Calculated properties

- amorphous SiOₓ with x = 1.5 (modelled as Si44O66), reaction Si-Si + H2O → Si-OH + H-Si of one molecule with one Si-Si bond, at one 2.41 Å bond picked for a low transition state, with the attacked Si bonded to 2 O and 2 Si, and the leaving Si to 4 Si at angles of 97°, 118° and 121° to the bond, at the transition state: r2SCAN+rVV10 (remark: the glass is a bond-switching model) imaginary wavenumber with the rest of the glass held still 417 cm-1, distance from the attacked Si to the leaving Si 3.34 Å, distance from the attacked Si to the molecule's O 1.76 Å, distance from the molecule's O to the transferred H 1.11 Å, distance from the leaving Si to the transferred H 1.85 Å